Computed values

Calculations on Hf5TaC6 (C2/m) with DFT (r2SCAN) yield a surface energy of the lowest termination of the easiest face of 1.79 J/m² and a work function of the lowest termination of the easiest face of 3.71 eV. Calculations on trigonal ScMgB (P3̄m1, trigonal) with DFT (r2SCAN) yield a surface energy of the lowest termination of the easiest face of 0.74 J/m² and a work function of the lowest termination of the easiest face of 3.92 eV. Calculations on tetragonal Hf₄N₅ (I4/m, tetragonal) with DFT (r2SCAN) yield a surface energy of the lowest termination of the easiest face of 1.40 J/m² and a work function of the lowest termination of the easiest face of 2.75 eV. Calculations on rhombohedral Y₄SeS₂ (R3̄m, rhombohedral) with DFT (r2SCAN) yield a surface energy of the lowest termination of the easiest face of 1.04 J/m² and a work function of the lowest termination of the easiest face of 3.48 eV. Calculations on monoclinic AgNb₂Te₄ (C2/m, monoclinic) with DFT (PBEsol) yield a surface energy of the lowest termination of the easiest face of 0.21 J/m² and a work function of the lowest termination of the easiest face of 5.02 eV. With DFT (r2SCAN), we obtain for Ni3Sn-type LaAl3 (P63/mmc) a surface energy of the lowest termination of the easiest face of 1.02 J/m² and a work function of the lowest termination of the easiest face of 2.78 eV. Calculations on hexagonal Sc₃Ir₂In₃ (P6̄2m, hexagonal) with DFT (r2SCAN) yield a surface energy of the lowest termination of the easiest face of 0.68 J/m² and a work function of the lowest termination of the easiest face of 4.24 eV. With DFT (r2SCAN), we obtain for hexagonal Ta₅Ge₃B (P6₃/mcm, hexagonal) a surface energy of the lowest termination of the easiest face of 1.50 J/m². Calculations on ScTi5N6 (C2/m) with DFT (r2SCAN) yield a surface energy of the lowest termination of the easiest face of 1.47 J/m² and a work function of the lowest termination of the easiest face of 2.55 eV. Calculations on orthorhombic Ce₃SbAs₂ (Immm, orthorhombic) with r²SCAN+rVV10 yield a surface energy of the lowest termination of the easiest face of 0.75 J/m² and a work function of the lowest termination of the easiest face of 3.55 eV. Calculations on Sc3SiC (P4/mbm) with DFT (r2SCAN) yield a surface energy of the lowest termination of the easiest face of 1.10 J/m² and a work function of the lowest termination of the easiest face of 3.07 eV. Calculations on cubic FeRh₇ (Fm3̄m, cubic) with DFT (r2SCAN) yield a surface energy of the lowest termination of the easiest face of 2.08 J/m² and a work function of the lowest termination of the easiest face of 5.10 eV. Calculations on TaNb2Be2 (P4/mbm) with DFT (r2SCAN) yield a surface energy of the lowest termination of the easiest face of 2.36 J/m² and a work function of the lowest termination of the easiest face of 4.37 eV. Calculations on cubic Ce₃AlN (Pm3̄m, cubic) with DFT (PBEsol) yield a surface energy of the lowest termination of the easiest face of 1.04 J/m² and a work function of the lowest termination of the easiest face of 2.69 eV. With DFT (r2SCAN), we obtain for hexagonal YAl₃C₃ (P6₃/mmc, hexagonal) a surface energy of the lowest termination of the easiest face of 1.76 J/m² and a work function of the lowest termination of the easiest face of 2.59 eV. With DFT (r2SCAN), we obtain for monoclinic Sc₅As₂ (C2/c, monoclinic) a surface energy of the lowest termination of the easiest face of 1.03 J/m² and a work function of the lowest termination of the easiest face of 3.65 eV.